{"compound": "tetragonal Ti₆FeCo₃Zn₂", "space_group": "I4mm, No. 107", "method": "r²SCAN", "remark": "doubtful", "volume [Å^3/atom]": 14}